Tb6MgO6Cl8 in P-3m1 by r2SCAN+rVV10 -> mass per unit volume 5.40 g/cm3, energy above the lowest-energy combination of other phases 25 meV atom⁻¹
AuICl2 in C222_1 by DFT-r2SCAN -> principal EFG component V_zz at Cl 32.52 10²¹ V/m², η_Q(Cl) 0.07, pure quadrupole resonance frequency of ³⁵Cl 32.15 MHz, ³⁵Cl nuclear quadrupole coupling constant 64.25 MHz
Hg2SO4 in Pmma by an optimally tuned hybrid with spin-orbit coupling -> calculated band gap 4.17 eV
SrRhSn2 in Cmcm by DFT-r2SCAN -> mass per unit volume 7.26 g/cm3, energy above the lowest-energy combination of other phases -7 meV atom⁻¹, cohesive energy 4.12 eV per atom, density of states at the Fermi level 0.43 per eV per atom
K2Li2SiSe4 in Ibam by DFT-r2SCAN -> calculated band gap 2.83 eV
half-Heusler MgPtSb by r2SCAN+rVV10 -> formation enthalpy -0.76 eV per atom
Ca2ScP2F in P-3m1 by DFT-r2SCAN -> formation enthalpy -2.03 eV per atom
PbV2O6 in C2/m by G0W0@r2SCAN (with r2SCAN's spin-orbit coupling added) -> smallest direct bandgap in single-shot GW (G₀W₀) with spin–orbit effects 2.97 eV, calculated minimum direct gap minus fundamental gap from G0W0 with spin-orbit coupling 0.01 eV
CsAgCdSe2 in Cmme by r2SCAN+rVV10 -> mass per unit volume 5.62 g/cm3, energy above the lowest-energy combination of other phases 8 meV atom⁻¹, cohesive energy 2.97 eV per atom
AcNiSb in P6_3/mmc, compare: mixture by DFT (LDA) -> calculated LDA band gap 0.00 eV
B1 PbTe, temperature: 300 by DFT-PBEsol -> phonon thermal conductivity κ_ph in the best heat-conducting direction at 300 K (Boltzmann transport, PBEsol functional) 2.43 W m-1 K-1, directionally averaged isotopically pure lattice thermal conductivity κ_lat at 300 K from the Boltzmann transport equation with the PBEsol functional 2.44 W m-1 K-1, relative contribution of four-phonon processes to the scattering of heat-carrying modes at 300 K, from the Boltzmann transport equation with the PBEsol functional 21 %, phonon mean free path at 50% cumulative lattice thermal conductivity at 300 K (BTE, PBEsol) 8.0 nm, PBEsol lattice thermal conductivity κ_a at T = 300 K from the Peierls–Boltzmann equation 2.43 W m-1 K-1, BTE-calculated LTC parallel to the b axis at 300 K using the PBEsol functional 2.43 W m-1 K-1 [experiment: thermal conductivity = 2.3 W/(m K) (altaite, 298 K)]
SrHf2S4 in P2/m by DFT-r2SCAN -> atomic volume 23.0 Å3/atom
Cd2P2Se6 in R-3 by r2SCAN+rVV10 with independent particles and HSE06's gap, at long wavelengths -> long-wavelength birefringence in the independent-particle approximation 0.319, index of refraction n(λ → ∞) at the independent-particle level 2.70
Pb6O(BO3)3F in Pbcm by DFT-r2SCAN -> calculated band gap 3.30 eV
Cs3Sn2Sb2Br in I4cm by r2SCAN+rVV10 -> mass per unit volume 4.48 g/cm3, energy above the lowest-energy combination of other phases 29 meV atom⁻¹, cohesive energy 2.87 eV per atom
CuNbCl6 in R-3 by DFT-r2SCAN (remark: without LO-TO splitting) -> highest phonon wavenumber at q = 0 (without LO–TO splitting) 360 cm^-1